Computed values

Crystal, Symmetry, Case, Method, Lowest optical phonon at the zone centre (negative if imaginary) [cm⁻¹]
BeHg₃S₄, No. 215, -, PBEsol, 26.19
Zn₂SeO, No. 115, -, PBEsol, 56.89
Rh₃Cd₂In, No. 123, -, SevenNet-0 (machine-learned potential), 80.34
LaAlWO6, P312, -, PET-OMat-S (machine-learned potential), 105.1
ordered Cd₀.₄Hg₀.₆Te, No. 119, -, PET-OMat-S (machine-learned potential), 22.38
SnGe₂SSe₂, No. 156, -, PBEsol, 24.09
PbSiO₄, No. 216, -, PBEsol, -163.8
Ba₂PdAg₃Ga₄, No. 115, -, PBEsol, 29.74
CaCrBr6, R-3, -, PBEsol, 59.83
Cs₂PdZnBr₆, No. 139, -, PET-MAD-S 1.6 (machine-learned potential), -45.93
ZrNbPd2Si4, Pm, -, PET-OMAD-S (machine-learned potential), 75.57
Rh₈Li₃ZnGe₄, No. 139, -, PBEsol, 105.8
Ta₅Au₃, No. 123, -, r2SCAN, 37.13
YAgAl, No. 44, -, PBEsol, 70.62
NiAlSn, F-43m, -, MACE-MPA-0 (machine-learned potential), 194.5
AcRuCoO₆, No. 149, -, PET-OMat-S (machine-learned potential), 81.49
IrCu5Al, R3m, -, PET-OMAD-S (machine-learned potential), 46.00
MgLa₄Ag₂Zn, No. 166, -, PET-OMat-S (machine-learned potential), 41.36
Nb4W2PtCu, R-3m, -, SevenNet-0 (machine-learned potential), 45.35
RbKAuAs, No. 11, -, PET-OMat-S (machine-learned potential), 35.90
Fe2Co5, R-3m, -, SevenNet-0 (machine-learned potential), 67.31
NaLi₂Rh₃Se₆, No. 148, -, MACE-MPA-0+D3(BJ) (machine-learned potential), 80.12
Lu₂Ni₂O₇, No. 227, -, HISS, 59.85
ordered Ga₀.₄Al₀.₆As, No. 8, -, PET-OMAD-S (machine-learned potential), 66.00
LaZnGe, P63/mmc, -, WC, 62.63
Re2GaC, P63/mmc, -, PET-OMAD-S (machine-learned potential), 20.41
NiPdPb2O8, Imm2, -, PET-MAD-S 1.6 (machine-learned potential), -50.57
antiperovskite La₃InN, -, +1.5% biaxial strain in the (001) plane, PBEsol, 77.36
ZrTa7, P4/mmm, -, MACE-MPA-0 (machine-learned potential), 54.47
Ni₄VSi₃, No. 35, -, MACE-MPA-0 (machine-learned potential), 29.06
Nb3SnTe6, P6322, -, MACE-MPA-0 (machine-learned potential), 22.31
CsRb₃Gd₄S₈, No. 166, -, MACE-MPA-0 (machine-learned potential), 54.21